First-principles data

## anosovite-type Ta<sub>3</sub>N<sub>5</sub>, Co incorporated on the Ta sublattice, at the 4c position, 6 × N at ⟨d⟩ = 2.08 Å
DD-RSH-CAM results
remark: this charge state isn't settled
distance from the Co atom to its nearest neighbour, N (charge +4): 1.91 Å
displacement of the Co atom from the lattice site (charge +4): 0.85 Å
distance from the Co atom to its nearest neighbour, N (charge +3): 2.00 Å
displacement of the Co atom from the lattice site (charge +3): 0.66 Å
distance from the Co atom to its nearest neighbour, N (charge +2): 2.08 Å
displacement of the Co atom from the lattice site (charge +2): 0.32 Å